Simulation summary

Na2TiGeO5 in P4/nmm by DFT (r2SCAN) → elastic tensor component C11 184 GPa, elastic tensor component C12 72.8 GPa, elastic tensor component C13 62.2 GPa, elastic tensor component C33 112 GPa, elastic tensor component C44 51.2 GPa, elastic tensor component C66 50.0 GPa
cubic BaRhF6 (barium hexafluoridorhodate(IV)) in Fm-3m by hybrid DFT (HSE06) → calculated minimum vertical gap between the valence and conduction bands 2.38 eV
rhombohedral Na2PbMgF6 in R3 by DFT (r2SCAN) → DOS effective mass m_d* of the conduction band 0.94 mₑ, effective DOS N_c (T = 300 K) 2.3e+19 cm⁻³, energy separation between the two lowest conduction bands 1.79 eV, hole effective mass m_h* 7.1 mₑ, density of states effective mass of holes 16 mₑ, effective density of states in the valence band at 300 K 1.7e+21 cm⁻³
trigonal LaScRh2Ga2 in P-3m1 by DFT (r2SCAN) → ω_p 3.40 eV, root-mean-square Fermi velocity 3.32 ×10⁵ m/s, resistivity–mean free path product (ρλ) 15.5 ×10⁻¹⁶ Ω m², lowest plasma frequency ω_p 2.44 eV, highest plasma frequency ω_p in any direction 3.79 eV, resistivity scaling figure of merit ρλ for the best axis 13.2 ×10⁻¹⁶ Ω m²
orthorhombic NiInGaO4 in Imma by r²SCAN+U → valence-band separation E_v1 − E_v2 within the VBM spin channel 0.20 eV
orthorhombic CaPtZn3 in Cmcm by DFT (r2SCAN) → atomic volume 18.6 Å³ per atom
Hf3SnO8 in P2 by DFT (r2SCAN) → energy separation ΔE to the next valence band 0.02 eV
tetragonal YCu4Al8 in I4/mmm by DFT (r2SCAN) → ω_p 4.42 eV, root-mean-square Fermi velocity 6.73 ×10⁵ m/s, resistivity–mean free path product (ρλ) 17.7 ×10⁻¹⁶ Ω m², lowest plasma frequency ω_p 4.39 eV, highest plasma frequency ω_p in any direction 4.48 eV, resistivity scaling figure of merit ρλ for the best axis 17.0 ×10⁻¹⁶ Ω m²